First-principles data

When Si diffusion along the Σ9 (114)[1-10] symmetric tilt grain boundary in bcc Mo is calculated with DFT-r2SCAN (remark: this method missed its lab check), the E_segr vs the solute in its ground-state site in bulk Mo (<0 = bound) is -1.31 eV.